Calculations on the Al2CrV3C2 (11-20) surface [P3m1] (7.2 Å film) with PBEsol yield a surface energy γ of 3.14 J/m^2.
Calculations on the SnNiPdTi (110) surface [F-43m] (11.0 Å film) with r²SCAN-L (remark: doubtful: it includes the strain energy of another functional's geometry) yield a surface energy γ of 1.30 J/m^2.
With HSE06, we obtain for the RhMn5 (10-10) surface [P-62m] (11.3 Å film) (remark: doubtful: it includes the strain energy of another functional's geometry) a surface energy γ of 2.91 J/m^2.
With GAM, we obtain for the (110) surface of WRh8 [I4/mmm] (11.4 Å film) (remark: doubtful: it includes the strain energy of another functional's geometry) a surface energy γ of 2.15 J/m^2.
With r2SCAN, we obtain for the (100) surface of Ca6ZnGa [I4/mmm] (7.8 Å film) a surface energy γ of 0.60 J/m^2.
With PBEsol, we obtain for the Pt3Ti2 (010) surface [Cmcm] (7.1 Å film) a surface energy γ of 1.74 J/m^2.
With r2SCAN, we obtain for the NaSO2 (001) surface [P2/c] (8.6 Å film) (remark: doubtful: it includes the strain energy of another functional's geometry) a surface energy γ of 0.52 J/m^2.
With HSE06, we obtain for the AlGaSb2 (110) surface [Pca21] (10.6 Å film) (remark: doubtful: it includes the strain energy of another functional's geometry) a surface energy γ of 0.74 J/m^2.
Calculations on the InIr4Se8 (001) surface [F-43m] (15.9 Å film) with PET-MAD-S 1.6 (machine-learned potential) yield a surface energy γ of 0.44 J/m^2.
With r2SCAN, we obtain for the In2Ca2Sr2N (110) surface [I41/amd] (3.6 Å film) a surface energy γ of 0.63 J/m^2.
Calculations on the vacancy-ordered double perovskite Cs2TeCl6 (111) surface (6.0 Å film) with r2SCAN yield a surface energy γ of 0.08 J/m^2.
Calculations on the V7Ti5 (10-10) surface [P-3m1] (8.6 Å film) with r2SCAN yield a surface energy γ of 2.00 J/m^2.